Calculated properties

Q: What does our DFT code (r2SCAN) give for 1200 °C-grown Si with 10^16/cm³ B doping (remark: an upper limit)?
A: The log10 of the compensating charge per cm³ is 12.

Task: estimate the HSE06, with the vacuum from r2SCAN result for an AlTlSiS$_4$(100) slab (#23).
Answer: ionisation energy by HSE06 at the most stable face 6.99 eV and electron affinity by HSE06 2.60 eV

Task: estimate the r2SCAN result for Pb$_2$Hf$_2$B (#164).
Answer: volume 21.8 Å³/atom

Q: What does r2SCAN give for Sc$_3$Na$_5$O$_6$F$_2$ (#166)?
A: The formation energy is -3.07 eV/atom.

Task: estimate the Quantum ESPRESSO (PBE) result for a 21 µm thick 3C-C layer with a doping concentration of 2 × 10¹⁵ cm⁻³.
Answer: breakdown voltage 3710 V, peak field at breakdown 2.42 MV/cm and holes' ionisation threshold 6.30 eV

Task: estimate the r2SCAN result for Sr$_3$H$_{10}$B$_2$F$_2$ (#14).
Answer: density 2.96 g/cm³, energy above competing phases -1 meV/atom and cohesive energy 3.67 eV/atom

Q: What does r2SCAN+rVV10 give for an ordered Sn$_{0.5}$Ge$_{0.5}$S$_2$(001) slab (#12)?
A: The semilocal ionisation energy is 6.65 eV and the semilocal electron affinity is 5.31 eV.

Task: estimate the PBEsol result for SnNiCe (#62) (remark: the magnetic order is undecided).
Answer: largest atomic moment 0.27 μB, magnetisation 0.00 T, size of the spin polarisation at Fermi level 0.0 % and lead of parallel spins over the best other order -1 meV per magnetic atom

Q: What does r2SCAN+rVV10 give for a SnPdMgLi(110) slab (#216)?
A: The work function is 3.54 eV.

Q: What does PBEsol give for RhTcTa$_2$As$_2$ (#11)?
A: The density is 13.01 g/cm³ and the states at Fermi level is 0.37 per eV per atom.

Q: What does the study of doping limits (r2SCAN+rVV10, against HSE06's band edges) give for Na3TlI4 (I4/mmm)?
A: The p-type doping limit above the valence-band top is -1.26 eV and the n-type doping limit below the conduction-band bottom is 1.57 eV.

Task: estimate the r2SCAN result for SiNF (#29).
Answer: formation energy -2.18 eV/atom

Task: estimate the HSE06 result for Cd$_3$LaP$_3$ (#194).
Answer: calculated least direct gap 1.59 eV

Task: estimate the r2SCAN+rVV10 result for the neutral S vacancy in TaCoS$_4$ (#11) (S-rich limit).
Answer: formation energy 1.79 eV

Task: estimate the r2SCAN result for Ni$_2$ThTb$_2$ (#127).
Answer: density 9.97 g/cm³, energy above competing phases 49 meV/atom and states at Fermi level 0.87 per eV per atom

Task: estimate the r2SCAN+rVV10 result for Ce8B4C5N3 (Cm).
Answer: density 7.22 g/cm³, cohesive energy 6.49 eV/atom and states at Fermi level 0.524 per eV per atom